DFT results

DFT-r2SCAN predicts that BaCdOSe (P63mc) has an electron effective mass of 0.22 m₀. HISS predicts that Fe4Cu5 (I4/mmm) (remark: doubtful: it relaxed to a cell whose proportions differ from the given one's by over 8%) has a magnetic moment per atom of 1.45 μB per atom. BEEF-vdW predicts that RhAlCu4 (P4/mmm) has a mean density of states in a window of roughly ±0.2 eV centred on EF of 0.537 states/eV per atom. DFT-PBEsol predicts that W2PtIr (Amm2) (on the lattice of W2PtAg) has a mean density of states in a window of roughly ±0.2 eV centred on EF of 0.781 states/eV per atom. DFT-HSE06 gives LaNiAuGa (R3m) an average volume per atom of 20.5 A^3/atom. DFT-r2SCAN gives B2 RuAl (Pm-3m) (remark: without LO-TO splitting) a highest phonon wavenumber at q = 0 (without LO–TO splitting) of 325 cm⁻¹. SCAN predicts that Ta2CrMn (P4/mmm) has a computed band gap of 0.00 eV. SevenNet-l3i5 (machine-learned potential) gives Ni2Ag3 (R-3m) a frequency of the lowest Γ-point optical mode (negative values denote imaginary frequencies) of 46.03 cm⁻¹.